First-principles data

Formula & Symmetry & Functional & Result \\
\hline
SrLa2PtO6 & P21/c & HSE06 hybrid DFT & computed band-gap energy 3.91 eV \\
CsPuH2Br8 & P-1, no. 2 & r2SCAN+rVV10 & average net Bader charge per Cs atom 0.87 e; average net Bader charge per Pu atom 2.04 e; average net Bader charge per H atom 0.19 e; average net Bader charge per Br atom -0.41 e \\
4H-ZnS & P63mc, no. 186 & r2SCAN shifted to the HSE06 gap & threshold energy for direct absorption of 1 per micrometer 3.44 eV; computed absorption threshold measured from the band-gap energy 0.03 eV; threshold energy for direct absorption of 10 per micrometer 4.69 eV; absorption coefficient at 589 nm from direct transitions 0.00 per μm; photovoltaic efficiency limit of a 0.5 μm film from direct optical transitions 1.5 % \\
Ba2Pt6AsP & R-3m & r2SCAN meta-GGA & formation enthalpy -0.80 eV/atom \\
KSr2BiF8 & I4/mmm, no. 139 & r2SCAN + spin-orbit coupling & spin splitting of the valence band 0.00 meV; spin-splitting parameter α of the valence band 0.00 eV Å; spin splitting ΔCB 0.00 meV; conduction-band spin-splitting constant α 0.00 eV Å \\
Pd6Cu2Ag & P-6m2, no. 187 & r2SCAN meta-GGA & formation enthalpy 0.00 eV/atom \\
RbGeBr3 & R3m, no. 160 & r2SCAN+rVV10 & compression modulus 14 GPa \\
RbCa2ReN4 & Pmn21, no. 31 & r2SCAN shifted to the HSE06 gap & refractive index along the a axis at 589 nm 2.28; refractive index along the b axis at 589 nm 2.29; refractive index at 589 nm for light polarized along c 2.28 \\
CaScAl2 & P4/mmm, no. 123 & r2SCAN meta-GGA & perceptual lightness L* 80; a* (CIELAB colour) -1; CIELAB b* (+ yellow, − blue) -2; metric chroma C*ab 2 \\
Sc2Pd3Al & P-3m1 & r2SCAN meta-GGA & stiffness matrix element C11 192 GPa; stiffness matrix element C12 105 GPa; stiffness matrix element C13 101 GPa; stiffness matrix element C33 205 GPa; stiffness matrix element C44 27.6 GPa; stiffness matrix element C14 5.3 GPa \\
CoPd5As & P4/mmm, no. 123 & r2SCAN meta-GGA & magnetisation μ0M 0.31 T; spin polarization at the Fermi level 7 % \\
Cs2NaSb & P63/mmc & r2SCAN+rVV10 & effective hole mass parallel to the ab plane 3.3 m0; mh* along c 3.3 m0 \\
Mg8NiCu2 & C2/m, no. 12 & r2SCAN meta-GGA & maximum ρλ over the transport axes 15.0 ×10⁻¹⁶ Ω m² \\
Ba2RhIn & Amm2, no. 38 & r2SCAN meta-GGA & wavelength of the reflectance dip 540 nm; minimum reflectance of the dip 49 % \\
Cr2(PO4)Br & P21/c, no. 14 & r2SCAN+U & stiffness matrix element C44 28.1 GPa; stiffness matrix element C55 18.1 GPa; stiffness matrix element C66 36.2 GPa; stiffness matrix element C15 -18.3 GPa; stiffness matrix element C25 -7.5 GPa; stiffness matrix element C35 -4.2 GPa \\
C14H9BrN2 & P21, no. 4 & r2SCAN+rVV10 & formation enthalpy 0.05 eV/atom \\